MACE-MPA-0 (machine-learned potential) run on ordered AlP₀.₅As₀.₃₇₅Sb₀.₁₂₅ (No. 156) finished: bulk modulus = 83 GPa